DFT results

* InSiTe3 (P-31m, #162): r2SCAN+rVV10 shear modulus 16 GPa, Young's modulus 40 GPa
* NdScTe6 (Pm, #6): r2SCAN+rVV10 shear modulus 11 GPa, Young's modulus 29 GPa
* Ga4SbAs3 (P-43m, #215): r2SCAN+rVV10 shear modulus 43 GPa, Young's modulus 107 GPa
* CoScTe (F-43m): r2SCAN shear modulus 74 GPa, Young's modulus 184 GPa
* TaNiRuB2 (Imm2, #44): r2SCAN shear modulus 170 GPa, Young's modulus 431 GPa
* Ba3SrSi4 (Pmm2, #25): r2SCAN shear modulus 23 GPa, Young's modulus 58 GPa
* NaHg7 (P-6m2): r2SCAN shear modulus 2 GPa, Young's modulus 7 GPa
* Li3Ti4NiPt3In3Sn (Cm, #8): r2SCAN+rVV10 shear modulus 68 GPa, Young's modulus 176 GPa
* Cs2GeSi (I-4c2, #120): r2SCAN shear modulus 8 GPa, Young's modulus 21 GPa
* Na2W2O5N (P4/mmm, #123): r2SCAN shear modulus 128 GPa, Young's modulus 324 GPa
* HfTa4WN6 (P3, #143): r2SCAN shear modulus 189 GPa, Young's modulus 474 GPa
* Pd6SiSe2 (P-62m, #189): PBEsol shear modulus 24 GPa, Young's modulus 67 GPa